Computed values

formula, system, theory, remark, result
"SrTiO3 (perovskite, 8 f.u. cell, 4 La in place of Sr, 4 Ga in place of Ti)", "one quasi-random cell, stress-free, space group P1", HSE06 on r2SCAN+rVV10 geometries, not checked against measurements, computed band gap 4.10 eV
"vacancy-compensated Sc-doped Pca2₁ ZrO2, Sc on 6.25% of cation sites and vacancies on 1.56% of O sites", "clamped to the polar phase's (111) plane at -2% biaxial strain, in its own lowest orientation, one quasi-random Zr30Sc2O63 cell", HSE06 on r2SCAN+rVV10 geometries, not checked against measurements, computed band gap (counting any defect levels) 4.89 eV
wurtzite AlN with Ca on 8.33% of the cation sites and Ti on 8.33% of the cation sites, "(0001) film at +1% biaxial strain, one quasi-random Al40Ca4Ti4N48 cell", HSE06 on r2SCAN+rVV10 geometries, this method missed its lab check, computed band gap (counting any defect levels) 2.96 eV
polar orthorhombic (Pca21) Hf0.5Zr0.5O2 with Gd on 6.25% of the cation sites and compensating vacancies on 1.56% of the O sites, "(111) film at +3% biaxial strain, one quasi-random Hf15Zr15Gd2O63 cell, uniform polarization reversal through the tetragonal structure", HSE06 on r2SCAN+rVV10 geometries, 4f levels left out, computed band gap (at the transition state) 5.05 eV
polar orthorhombic (Pca21) Hf0.5Zr0.5O2 with Al on 6.25% of the cation sites and compensating vacancies on 1.56% of the O sites, "(111) film at -2% biaxial strain, one quasi-random Hf15Zr15Al2O63 cell, uniform polarization reversal with oxygen crossing the cation planes, through Pbcm", HSE06 on r2SCAN+rVV10 geometries, the polar phase is strongly distorted, computed band gap (at the transition state) 4.97 eV
tetragonal (P42/nmc) ZrO2 co-doped with 12.5 at.% In and 12.5 at.% Nb (cation basis), "stress-free, one quasi-random Zr24In4Nb4O64 cell", HSE, "not checked against measurements; the tetragonal cell is distorted, and is tetragonal only on average", computed band gap (counting any defect levels) 5.08 eV
polar orthorhombic (Pca21) ZrO2 with Ca on 3.12% of the cation sites and compensating vacancies on 1.56% of the O sites, "(001) film at +3% biaxial strain, one quasi-random Zr31CaO63 cell, uniform polarization reversal with oxygen crossing the cation planes, through Pbcm", HSE06 on r2SCAN+rVV10 geometries, -, computed band gap (at the transition state) 4.32 eV
P21/c ZrO2 co-doped with 6.25% Ga on the cation sublattice and 3.12% F on the anion sublattice, "stress-free, one quasi-random Zr30Ga2O62F2 cell", HSE06 on r2SCAN+rVV10 geometries, not checked against measurements, computed band gap (counting any defect levels) 5.24 eV
"h-BN-like GaN with 8.33% Gd substitution on the cation sublattice, layers constrained to be planar", "clamped to the wurtzite phase's (0001) plane at +3% biaxial strain, one quasi-random Ga44Gd4N48 cell", r2SCAN+rVV10, the same calculation in HSE06 missed its lab check; 4f levels left out, computed band gap (counting any defect levels) 1.80 eV
"Sc,Ta co-doped antipolar orthorhombic Pbca ZrO2 with 6.25% Sc and 6.25% Ta on the cation sites", "stress-free, one quasi-random Zr28Sc2Ta2O64 cell", HSE06 on r2SCAN+rVV10 geometries, not checked against measurements, computed band gap (counting any defect levels) 5.24 eV
Pca2₁ HfO2 with 3.12% Ce on the cation sites, "stress-free, one quasi-random Hf31CeO64 cell, lowest unconstrained path found for polarization reversal in 32 formula units", HSE06 on r2SCAN+rVV10 geometries, -, computed band gap (at the transition state) 4.10 eV
m-phase ZrO2 (P21/c) containing gallium at 12.5% and niobium at 12.5% of all cations, "stress-free, one quasi-random Zr24Ga4Nb4O64 cell", HSE06 on r2SCAN+rVV10 geometries, not checked against measurements, computed band gap (counting any defect levels) 4.46 eV
a 4-layer stack of GaS in AbbA BccB AbbA BccB stacking, "sites lettered from the bottom, anions in capitals", HSE06 on r2SCAN+rVV10 geometries, not checked against measurements, computed band gap 2.57 eV
wurtzite ZnO with 16.7% Sr on the cation sublattice, "stress-free, one quasi-random Zn40Sr8O48 cell, uniform polarization reversal through the layered hexagonal structure", HSE06 on r2SCAN+rVV10 geometries, -, computed band gap (at the transition state) 2.83 eV
wurtzite GaN with 33.3% La on the cation sublattice, "(0001) film at -2% biaxial strain, one quasi-random Ga32La16N48 cell", GGA-PBEsol, the same calculation in HSE06 missed its lab check, computed band gap (counting any defect levels) 1.17 eV
Al-doped antipolar orthorhombic Pbca HfO2 with 6.25% Al on the cation sites and 1.56% charge-compensating O vacancies on the O sites, "clamped to the polar phase's (001) plane at -3% biaxial strain, in its own lowest orientation, one quasi-random Hf30Al2O63 cell", r²SCAN, not checked against measurements, computed band gap (counting any defect levels) 4.22 eV